Calculated properties

We ran r²SCAN+U on Ba2AgWO6 (space group I4/m) (remark: the crystal is unstable) and found that its energy required to liberate one O2 molecule is -0.29 eV per molecule.
When the (010) surface of Lu4Mn4B13C3 (space group Pm) is calculated with r2SCAN, the surface energy γ is 2.7 J/m².
We ran HSE06 on Mg3AlSb2P (space group C2221) and found that its computed energy gap is 1.2 eV.
We ran r²SCAN+rVV10 on YBa2O3 (space group P-3m1) and found that its formation energy from the elements is -3.0 eV/atom.
We ran an optimally tuned hybrid with spin-orbit coupling on Zn2OSe (space group I-42d) and found that its computed energy gap is 2.4 eV.
When the (011) surface of Pd5Tl3 (space group Pmma) is calculated with r2SCAN, the surface energy γ is 0.9 J/m².
When the (0001) surface of Al2Mo3N6 (space group P6322) is calculated with r2SCAN (remark: may be polar), the surface energy γ is 2.5 J/m².
We ran r2SCAN on the (130) face of CoW3B3 (space group Cmcm) (no spin) and found that its vacuum work function is 4.9 eV.
When Ti3HCl5 (space group P31m) is calculated with HSE06, the computed smallest direct band-gap energy E_g,dir is 1.52 eV.
When SnHfCu3NaO6 (space group C2) is calculated with r2SCAN, the net magnetization is 0.0 μB/atom.
When PdBa2GeSi2 (space group Pmm2) is calculated with r²SCAN+rVV10, the density ρ is 5.44 g/cm^3, the formation energy ΔE_cp relative to the most competing phases is 28 meV atom⁻¹, the energy of cohesion is 4.43 eV/atom and the DOS(E_F) is 0.42 per eV per atom.
We ran r2SCAN on the (130) face of In3Pt5 (space group Cmmm) and found that its vacuum work function is 4.5 eV.